Computed values

* ZrCrAl<sub>6</sub> (P4/mmm): r2SCAN mean interband ε2 from 800 to 2500 nm 25
* Ca<sub>3</sub>Zn<sub>8</sub>In<sub>3</sub> (Immm): r2SCAN mean Bader charge (Ca) 1.38 e, mean Bader charge (Zn) -0.40 e, mean Bader charge (In) -0.31 e
* Y<sub>2</sub>MgC (P6<sub>3</sub>/mmc): r2SCAN reflectance (450 nm) 35 %, reflectance (550 nm) 45 %, reflectance (633 nm) 50 %, reflectance (650 nm) 50 %
* ScCo<sub>2</sub>RhB (P4/mmm): r2SCAN electrons per atom (filled shells, Sc 3d) 1.8, band centre from the Fermi level (filled shells, Sc 3d) -2.60 eV, electrons per atom (filled shells, Co 3d) 7.8, band centre from the Fermi level (filled shells, Co 3d) -2.21 eV, electrons per atom (filled shells, Rh 4d) 8.3, band centre from the Fermi level (filled shells, Rh 4d) -3.39 eV
* Cu<sub>3</sub>SiS<sub>4</sub> (Pmn2<sub>1</sub>): r2SCAN absorption of a small sphere in water (400 to 700 nm) 1.7 μm²/μm³, absorption of a small sphere in water (700 to 1350 nm) 15 μm²/μm³
* Ra2Ce2O5 (Pbam): r2SCAN+U sizes of spin moments (with spin-orbit coupling, Ce) 0.78 μB
* Fe<sub>2</sub>O(CO<sub>3</sub>)<sub>2</sub> (C2/c): HSE06 sizes of the largest moments within atomic spheres (Fe) 3.73 μB
* Ag<sub>7</sub>Ga (Fm-3m): r2SCAN field gradient Vzz (Ga) 0.00 ×10²¹ V/m²
* K6BrF5 (C2/m): r2SCAN field gradient Vzz (Br) -0.68 ×10²¹ V/m², field gradient's asymmetry (Br) 0.12, quadrupole coupling size (Br) 5.10 MHz, highest NQR line (Br) 2.56 MHz
* AgMgPuCl<sub>6</sub> (P-31c): r2SCAN+U magnetisation 0.25 T
* Li<sub>3</sub>MnV<sub>2</sub>Se<sub>6</sub> (C2/m): HSE06 calculated band gap 0.00 eV
* Y<sub>5</sub>CoRh<sub>4</sub> (P4/mmm): r2SCAN electrons per atom (filled shells, Y 4d) 2.0, band centre from the Fermi level (filled shells, Y 4d) -2.34 eV, electrons per atom (filled shells, Co 3d) 7.8, band centre from the Fermi level (filled shells, Co 3d) -1.80 eV, electrons per atom (filled shells, Rh 4d) 8.4, band centre from the Fermi level (filled shells, Rh 4d) -2.43 eV
* BaSc<sub>2</sub>P<sub>2</sub> (I4/mmm): r2SCAN+rVV10 resistivity times mean free path along worst axis 102 ×10⁻¹⁶ Ω m²
* epsilon′-Mg<sub>54</sub>Ag<sub>17</sub>: r2SCAN mean Bader basin volume (Mg) 10.0 Å³, mean Bader basin volume (Ag) 53.3 Å³
* Sr<sub>2</sub>MgPt<sub>4</sub>Sn<sub>3</sub> (P-4m2): r2SCAN absorption of a small sphere in water (400 to 700 nm) 28 μm²/μm³, absorption of a small sphere in water (700 to 1350 nm) 6.5 μm²/μm³
* Zr3As2P (P-3m1): r2SCAN nearest neighbours (Zr–P) 2.62 Å, nearest neighbours (Zr–As) 2.72 Å
* lepidocrocite (FeO<sub>2</sub>H) (Cmcm): r2SCAN+U field gradient Vzz (Fe) -2.76 ×10²¹ V/m², field gradient's asymmetry (Fe) 0.77, field gradient Vzz (H) 0.35 ×10²¹ V/m², field gradient's asymmetry (H) 0.17, quadrupole coupling size (H) 0.024 MHz, highest NQR line (H) 0.019 MHz
* Li6Gd(BO3)3 (P21/c): r2SCAN mean Bader basin volume (Li) 3.1 Å³, mean Bader basin volume (Gd) 13.9 Å³, mean Bader basin volume (B) 1.7 Å³, mean Bader basin volume (O) 16.9 Å³
* Cu<sub>5</sub>Mn<sub>2</sub>(PO<sub>4</sub>)<sub>4</sub>(OH)<sub>2</sub> (P-1): r2SCAN+U energy above hull 1 meV/atom, density 4.26 g/cm³
* C14H18Cl2N2S2 (P21/c): r2SCAN+rVV10 hole mass (at 7° from the normal to the bc plane) 4.9 m_e, hole mass (at 7° from c) 17 m_e, hole mass (along b) 29 m_e
* Ca<sub>2</sub>Pd<sub>3</sub>Bi<sub>5</sub> (Cmc2<sub>1</sub>): r2SCAN+rVV10 mean Bader charge (Ca) 1.40 e, mean Bader charge (Pd) -0.72 e, mean Bader charge (Bi) -0.12 e
* BaAcPd<sub>2</sub>P<sub>2</sub> (P-3m1): r2SCAN resistivity times mean free path along worst axis 902 ×10⁻¹⁶ Ω m²
* TlAgGeBr<sub>4</sub> (P2<sub>1</sub>/m): r2SCAN+rVV10 electrons per atom (filled shells, Tl 6s) 2.0, band centre from the valence band top (filled shells, Tl 6s) -3.84 eV, electrons per atom (filled shells, Tl 6p) 0.8, electrons per atom (filled shells, Ag 4d) 9.9, band centre from the valence band top (filled shells, Ag 4d) -2.47 eV, electrons per atom (filled shells, Ge 4s) 1.9
* YNi2Si3 (I4/mmm): r2SCAN plasma frequency 4.21 eV, rms Fermi velocity 4.66 ×10⁵ m/s, resistivity times mean free path 13.6 ×10⁻¹⁶ Ω m², lowest plasma frequency 3.19 eV, highest plasma frequency 4.64 eV, resistivity times mean free path along best axis 11.4 ×10⁻¹⁶ Ω m²